Computed values

amorphous phase of InGaZnO4 (3 K/ps quench), O atom (bonded to 1 In, 1 Ga and 2 Zn at 1.80 to 2.16 Å), defect-free, quenched sample 6 by LAK on r2SCAN geometries (remark: such values missed their lab check; a learned potential made the glass) → ¹⁷O quadrupolar coupling constant C_Q -2.19 MHz
amorphous form of In2O3, O atom (bonded to 4 In; 2.89 Å from the defect) at interstitial H (charge -1; as H on metal; nearest metals In at 1.9 Å, In at 2.8 Å, In at 2.8 Å, In at 3.1 Å and In at 3.5 Å) by r²SCAN (remark: such values missed their lab check; a learned potential made the glass; usually not the lowest form at this charge) → ¹⁷O quadrupolar coupling constant C_Q -1.37 MHz, EFG asymmetry parameter η 0.62
non-crystalline In–Ga–Zn oxide with [In]:[Ga]:[Zn] = 5:1:3, O atom (bonded to 2 In and 2 Zn; 3.81 Å from the defect) at an O vacancy (charge +2; the missing O was bonded to 2 In and 2 Zn; nearest metals Zn at 1.8 Å, Zn at 2.0 Å, In at 2.4 Å, In at 2.4 Å and Ga at 3.1 Å) by r²SCAN (remark: such values missed their lab check; a learned potential made the glass; includes a lasting rearrangement of the glass; the sign means little, as η is near 1) → ¹⁷O quadrupolar coupling constant C_Q 2.29 MHz, EFG asymmetry parameter η 0.95
amorphous indium zinc oxide with an atomic In:Zn ratio of 1:1, O atom (bonded to 1 In and 4 Zn at 2.04 to 2.21 Å), defect-free, quenched sample 5 by r2SCAN with semicore states (remark: such values missed their lab check; a learned potential made the glass) → ¹⁷O quadrupolar coupling constant C_Q 1.32 MHz